Q: What does HSE06 give for a neutral In vacancy in Au2Zn2In (I4/mmm) (25-atom cell, from the pure elements) (remark: doubtful: it includes the strain energy of another functional's geometry)?
A: The formation energy E_f is 0.75 eV.

Q: What does r2SCAN+SOC give for the neutral Zn vacancy in trigonal AlZn2Y3Mg3 (P31m) (27-atom supercell, referenced to the pure elements) (remark: doubtful: it includes the strain energy of another functional's geometry)?
A: The formation energy E_f is 1.76 eV.